First-principles data

At the transition-state theory on rev-vdW-DF2//r2SCAN+rVV10 level, 1,3-diisopropylimidazol-2-ylidene adsorbed on pristine Ru(0001) (1.01 nm² cell, gas at 10 Pa) (remark: this method missed its lab check on desorption; crowded by its periodic images) shows a log10 of the equilibrium fractional coverage by the intact molecule at 250 °C, ignoring reactions of 0.0.
At the r2SCAN level, an O atom (bonded to 1 In, 1 Ga and 1 Zn; 3.52 Å from the defect) at interstitial H (charge -1; as a hydroxyl; nearest metals In at 2.5 Å, Zn at 2.6 Å, In at 2.6 Å, Ga at 2.8 Å and Zn at 2.8 Å) in amorphous InGaZnO$_4$ quenched at 3 K/ps (remark: such values missed their lab check; a learned potential made the glass; it may ionize in a larger cell; metals trap two of the electrons, and in HSE06 such forms are almost never as stable as charge +1) shows a C_Q (e²qQ/h) of ¹⁷O of -2.33 MHz and an EFG tensor asymmetry of 0.89.
According to r2SCAN+rVV10, an O-Hf3 dangling bond near the amorphous-HfO$_2$/monolayer-WS$_2$ heterointerface (1.5 Å into the amorphous HfO2 from interface 2, Fermi level at the VBM of monolayer WS2, against H2 molecules) (remark: one site in one model; the defect moves or rebonds away from this site; not checked against measurements) has a defect formation energy at charge +1, measured from the H-passivated configuration of the site of 2.63 eV.
At the DLPNO-CCSD(T)/CBS//B3LYP-D4 plus ωB97M-V/SMD solvation level, the aqueous reaction SiF$_3$-NH$_2$ + HF + H$_3$O⁺ (Si–N cleavage, silicon nitride cluster model) (3 further explicit waters, etchant at 1 mol/L, its parts already together, associative path) (remark: this method missed its lab check; ωB97M-V's Si-N barriers are far below those from measured etch rates) shows an activation free energy at 25 °C (largest rise from the reactants or any earlier minimum) of 72.6 kJ/mol and a log10 of the Eyring rate constant per bond (s⁻¹) at 25 °C and 1 M preassociated etchant of 0.1.
According to a collision-limit estimate on CCSD(T)//PBE0-D3(BJ), the gas-phase reaction MnBr3 → MnBr2 + Br (remark: not checked against measurements; a large T1 diagnostic) has a log10 k$_∞$ (s⁻¹), upper bound, 200 °C of 3.7, a log10 k$_∞$ (s⁻¹), upper bound, 300 °C of 5.7 and a log10 k$_∞$ (s⁻¹), upper bound, 400 °C of 7.1.
According to transition-state theory on HSE06-D3(BJ)//r2SCAN+rVV10, the reaction C6H11O* + H2O → C6H12O + OH* at a full inhibitor layer of 3-hexyne (bound by hexyne + H* → C6H11*; 2.8 per nm²) on native copper oxide modeled as Cu$_2$O(100) with 5.6 bridging OH nm⁻² (1.43 nm² cell, gas at 10 Pa) (remark: r2SCAN+rVV10 missed its lab check on layers' densities and losses; the adsorbed and transition states count from slightly different forms of the surface; the reference surface relaxed to a lower form) has a log10(r$_{net}$ / s⁻¹) per site at 150 °C, competing reactions neglected of -5.1, a log10(r$_{net}$ / s⁻¹) per site at 250 °C, competing reactions neglected of -4.0, a log10(r$_{net}$ / s⁻¹) per site at 350 °C, competing reactions neglected of -3.3 and a log10(r$_{net}$ / s⁻¹) per site at 450 °C, competing reactions neglected of -2.7.
According to transition-state theory on HSE06-D3(BJ)//r2SCAN+rVV10, (cyclopentadienyl)tris(dimethylamido)hafnium adsorbed on a full inhibitor layer of HCOOH (bound by HCOOH + OH* → CHO2* + H2O; 4.1 per nm²), less one molecule per cell, on a-SiO$_2$ (4.1 OH/nm²) (1.45 nm² cell) (remark: not checked against measurements; one patch of a glass that a learned potential made; the slab has a lower form; with estimated vibrations) has an Arrhenius parameter E$_a$ of molecular desorption at 250 °C of 0.92 eV, a base-10 logarithm of the rate constant for desorption of the intact molecule in s⁻¹ at 150 °C of 8.1, a base-10 logarithm of the rate constant for desorption of the intact molecule in s⁻¹ at 250 °C of 10.2 and a base-10 logarithm of the rate constant for desorption of the intact molecule in s⁻¹ at 350 °C of 11.6.
At the r2SCAN+rVV10 level, the band of the antisymmetric deformation of CH3 bonded to Si (mixed with the antisymmetric deformation of CH3 bonded to N; 4 modes per cell) at the reacting site after the step O-H* + SiMe2(NMe2)2 → O-SiMe2(NMe2)* + HNMe2 on hydroxyl-terminated α-Al$_2$O$_3$(0001) (15.3 μ-OH/nm²) (1.4 nm² cell) (remark: such values missed their lab check in r2SCAN+rVV10; the product may have lower forms) shows an intensity-weighted centroid of the harmonic frequencies of 1469 cm^-1 and a harmonic frequency ω of the deuterated analog (D for H) of 1060 cm^-1.